Calculated properties

Q: What does r2SCAN+rVV10 give for P63/mmc Zr2InN(0001) on Pca21 CoAsS(010) (remark: this method failed a lab check: work of separation)?
A: The work of separation is 3.41 J/m².

Q: What does r2SCAN+rVV10 give for Fm-3m CaF2(111) on R-3m YOF(0001)?
A: The work of separation is 1.23 J/m², the shortest distance across is 2.31 Å and the interface dipole is -0.53 eV.

Task: estimate the r2SCAN+rVV10 result for hexagonal CaIn2P2(0001) covered by tetragonal Ta2Se(001).
Answer: shortest distance across 2.99 Å and interface dipole -0.59 eV

Task: estimate the r2SCAN with HSE06 band edges result for a ScRe2 contact on gallium nitride (10-10) (remark: this method failed its lab check).
Answer: electron barrier 1.12 eV and hole barrier 2.04 eV

Q: What does r2SCAN with HSE06 band edges give for VRh3 on BP(001) (remark: this method failed its lab check)?
A: The electron barrier is 1.40 eV and the hole barrier is 0.55 eV.

Q: What does r²SCAN give for a nickel monosilicide contact on aluminum phosphide (110)?
A: The interface energy is 1.41 J/m².

Q: What does r²SCAN give for ScNi2Ga on 3C-SiC(001)?
A: The interface energy is 0.99 J/m².

Task: estimate the r2SCAN+rVV10 with HSE06 band edges result for P-4m2 AlGaAs2(100) [zincblende (110)] on Cc Cu2SnS3(010).
Answer: valence offset (film less substrate) -0.07 eV and conduction offset (film less substrate) 1.08 eV

Q: What does r2SCAN with HSE06 band edges give for a PdSn contact on zinc telluride (001) (remark: this method failed its lab check)?
A: The electron barrier is 1.16 eV and the hole barrier is 0.80 eV.

Task: estimate the r2SCAN+rVV10 result for Fm-3m HfO2(110), distorted by relaxation, on Pm-3m RuAl(110) (remark: it rests on a soft mode; this method missed its lab check).
Answer: static permittivity of the film along the normal 30.8

Task: estimate the r2SCAN+rVV10 result for indium(101)/lanthanum indate (100) (orthorhombic perovskite structure).
Answer: spacing 2.12 Å

Task: estimate the r2SCAN+rVV10 with HSE06 band edges result for an orthorhombic lanthanum lutetium oxide (001)/orthorhombic indium oxyfluoride (101) stack.
Answer: valence offset (film less substrate) 1.06 eV and conduction offset (film less substrate) 4.47 eV

Q: What does r2SCAN+rVV10 with HSE06 band edges give for P63mc AlN(10-10) on R-3m RbErS2(10-11) (remark: 4f levels left out)?
A: The valence offset (film less substrate) is -0.87 eV and the conduction offset (film less substrate) is 1.61 eV.

Task: estimate the r2SCAN+rVV10 result for hexagonal cadmium selenide (11-20) covered by D8m pentatungsten trisilicide (110) (remark: this method failed a lab check: work of separation).
Answer: work of separation 1.76 J/m²

Q: What does HSE06 with spin–orbit coupling give for the InxAl1−xP (x = 0.125)/AlAs1−xPx (x = 0.6875) heterojunction, pseudomorphic on GaP(001)?
A: The electron barrier from the first layer into the second is -0.027 eV, the hole barrier from the first layer into the second is -0.124 eV, the theoretical first layer's gap is 2.093 eV and the theoretical second layer's gap is 1.942 eV.

Q: What does r²SCAN give for a LaPd3 contact on cadmium selenide (0001)?
A: The interface energy is -0.16 J/m².